Calculated properties

Sr7ScRh8Te8O48 (C2) by HSE06 => calculated band gap 0.28 eV
ordered Cd₀.₂Zn₀.₈Te₀.₈Se₀.₂ (#44) by HSE06 => volume 29.0 Å³/atom
BaLaCuS₃ (#63), (130) face by r2SCAN => ionization energy 3.99 eV
Li₂BeSiO₄ (#82) by r2SCAN => formation energy -2.81 eV/atom
HfIrGe (#62), (101) face by PBEsol => work function 4.02 eV
CdIn₂SnO₆ (#146) by an optimally tuned hybrid (PBE-based) => tuned share of exact exchange at short range 22.5 %, spread of the Wannier function that it's tuned on 1.09 Å²
Ca₂V₂O₇ (#2), point defect Va_{V}⁰, V-rich chemical potentials by r2SCAN => formation energy 11.45 eV
TiS₂ (#166) by QSGW with the vertex => band gap by QSGW with the vertex 0.55 eV, least direct gap by QSGW with the vertex 0.92 eV; vs lab value: TiS2 (CdI2 type, P-3m1): band gap = 0.3 eV (single crystal)
NpRh₂Cu (#123) by r2SCAN => density 13.22 g/cm³, energy above competing phases -29 meV/atom, cohesive energy 5.28 eV/atom, states at Fermi level 0.55 per eV per atom
NdNiAl (#189), point defect v_{Ni}⁰ by r2SCAN (remark: 4f moments left out) => change of the net moment by a vacancy 0.00 μB
ordered ScTe₀.₂Se₀.₈ (#71) by r2SCAN => density 5.19 g/cm³, energy above competing phases 74 meV/atom, cohesive energy 4.92 eV/atom, states at Fermi level 0.64 per eV per atom
RuCuGa₂ (#139) by r2SCAN => net magnetic moment 0.00 μB/atom